Within r²SCAN, a neutral In vacancy in ScZnIn2 (space group P4/mmm) (32-atom cell) is found to have an average outward displacement of the defect's nearest neighbors of -0.061 Å and a maximum host-atom displacement of 0.162 Å.
A 2D sheet of Sn2Se3Te (space group Pm, no. 6) (2 layers thick) was studied in HSE06+D3, where its theoretical VBM–CBM gap equals 0.4 eV.